DFT results

1. gas-phase dissociation WF6(NHMe2) → WF5(NHMe2) + F: PBE0-D3(BJ)//ωB97X-D3(BJ) (remark: not checked against measurements) bond dissociation energy at 0 K 3.85 eV
2. ZrCl2Br → ZrCl2 + Br (gas phase): CCSD(T)//ωB97X-D3(BJ) (remark: not checked against measurements) bond dissociation energy at 0 K 4.60 eV
3. gas-phase dissociation TiCpH → TiCp + H: CCSD(T)//ωB97X-D3(BJ) (remark: not checked against measurements; a ground state's spin is unsure) bond dissociation energy at 0 K 3.20 eV
4. gas-phase dissociation WCl5(NEtMe) → WCl5 + NEtMe: r2SCAN-D4//ωB97X-D3(BJ) (remark: not checked against measurements) bond dissociation energy at 0 K 2.22 eV
5. the gas-phase dissociation Hnacnac → nacnac + H, parent molecule: N,N'-dimethyl-2,4-pentanediimine (enamine), nacnac: the neutral radical of the N,N'-dimethyl-2,4-pentanediiminato ligand: PBE0-D3(BJ)//ωB97X-D3(BJ) (remark: not checked against measurements) bond dissociation energy at 0 K 3.81 eV
6. gas-phase dissociation CHF=CF → CHF + CF, parent molecule: 1,2-difluorovinyl radical: PBE0-D3(BJ)//ωB97X-D3(BJ) (remark: not checked against measurements) bond dissociation energy at 0 K 4.84 eV
7. SiOF(OH) → SiO(OH) + F (gas phase): B2GP-PLYP-D3(BJ)//ωB97X-D3(BJ) (remark: not checked against measurements) bond dissociation energy at 0 K 6.26 eV
8. gas-phase dissociation Cu(CNMe) → Cu + CNMe, CNMe: methyl isocyanide: B2GP-PLYP-D3(BJ)//ωB97X-D3(BJ) (remark: not checked against measurements) bond dissociation energy at 0 K 0.78 eV
9. NbOCl3 → NbCl3 + O (gas phase): PBE0-D3(BJ)//ωB97X-D3(BJ) (remark: not checked against measurements) bond dissociation energy at 0 K 7.29 eV
10. VOCl3 → VOCl2 + Cl (gas phase): CCSD(T)//ωB97X-D3(BJ) (remark: not checked against measurements; some of this molecule's thresholds have a large triples correction) bond dissociation energy at 0 K 3.47 eV
11. YFCl2 → YCl2 + F (gas phase): PBE0-D3(BJ)//ωB97X-D3(BJ) (remark: not checked against measurements) bond dissociation energy at 0 K 6.63 eV
12. ZnHI → ZnI + H (gas phase): CCSD(T)//ωB97X-D3(BJ) (remark: not checked against measurements) bond dissociation energy at 0 K 3.27 eV
13. gas-phase dissociation SnCl3(OtBu) → SnCl2(OtBu) + Cl: B2GP-PLYP-D3(BJ)//ωB97X-D3(BJ) (remark: not checked against measurements) bond dissociation energy at 0 K 3.55 eV
14. RuOCl → RuCl + O (gas phase): PBE0-D3(BJ)//ωB97X-D3(BJ) (remark: not checked against measurements; a ground state's spin is unsure) bond dissociation energy at 0 K 4.59 eV
15. vapor-phase Cu(OAc) splitting into one copper atom and OAc: ωB97M-V//ωB97X-D3(BJ) (remark: not checked against measurements) bond dissociation energy at 0 K 3.57 eV
16. InBrI → InI + Br (gas phase): CCSD(T)//ωB97X-D3(BJ) (remark: not checked against measurements) bond dissociation energy at 0 K 1.47 eV
17. gas-phase dissociation GaH(OMe) → Ga(OMe) + H: PBE0-D3(BJ)//ωB97X-D3(BJ) (remark: not checked against measurements) bond dissociation energy at 0 K 1.04 eV
18. reaction Ru(OH)2(g) → Ru(OH)(g) + OH(g): ωB97M-V//ωB97X-D3(BJ) (remark: not checked against measurements) bond dissociation energy at 0 K 3.87 eV
19. the gas-phase dissociation NiH2 → NiH + H: B2GP-PLYP-D3(BJ)//ωB97X-D3(BJ) (remark: not checked against measurements; a ground state's spin is unsure; spin-contaminated) bond dissociation energy at 0 K 2.20 eV
20. the gas-phase dissociation RuF(CO)3 → RuF(CO)2 + CO: CCSD(T)//ωB97X-D3(BJ) (remark: not checked against measurements) bond dissociation energy at 0 K 1.03 eV
21. gas-phase dissociation W(NtBu)2(NMe2) → W(NtBu)2 + NMe2: PBE0-D3(BJ)//ωB97X-D3(BJ) (remark: not checked against measurements) bond dissociation energy at 0 K 3.90 eV
22. GeCl2Br → GeClBr + Cl (gas phase): PBE0-D3(BJ)//ωB97X-D3(BJ) (remark: not checked against measurements) bond dissociation energy at 0 K 2.08 eV
23. the gas-phase dissociation GaCl(NEtMe) → GaCl + NEtMe: r2SCAN-D4//ωB97X-D3(BJ) (remark: not checked against measurements) bond dissociation energy at 0 K 0.84 eV
24. BCl2Br → BCl2 + Br (gas phase): CCSD(T)//ωB97X-D3(BJ) (remark: not checked against measurements) bond dissociation energy at 0 K 4.23 eV
25. reaction InH2(NH3)(g) → InH2(g) + NH3(g): r2SCAN-D4//ωB97X-D3(BJ) (remark: not checked against measurements) bond dissociation energy at 0 K 0.62 eV
26. reaction Si(CF3)2(g) → Si(CF3)(g) + CF3(g): ωB97M-V//ωB97X-D3(BJ) (remark: not checked against measurements) bond dissociation energy at 0 K 3.09 eV
27. the gas-phase dissociation BMe(NH2)2 → BMe(NH2) + NH2: CCSD(T)//ωB97X-D3(BJ) (remark: not checked against measurements) bond dissociation energy at 0 K 5.43 eV
28. IrO2Cl2 → IrO2Cl + Cl (gas phase): ωB97M-V//ωB97X-D3(BJ) (remark: not checked against measurements) bond dissociation energy at 0 K 1.31 eV
29. gas-phase dissociation AlMe(OH)2 → AlMe(OH) + OH: ωB97M-V//ωB97X-D3(BJ) (remark: not checked against measurements) bond dissociation energy at 0 K 5.59 eV
30. gas-phase dissociation AlHMeCl → AlHMe + Cl: ωB97M-V//ωB97X-D3(BJ) (remark: not checked against measurements) bond dissociation energy at 0 K 5.30 eV
31. gas-phase dissociation AlH(vinyl) → AlH + C2H3: CCSD(T)//ωB97X-D3(BJ) (remark: not checked against measurements) bond dissociation energy at 0 K 2.30 eV
32. gas-phase dissociation ZrCl4(SMe2) → ZrCl3(SMe2) + Cl: PBE0-D3(BJ)//ωB97X-D3(BJ) (remark: not checked against measurements) bond dissociation energy at 0 K 4.66 eV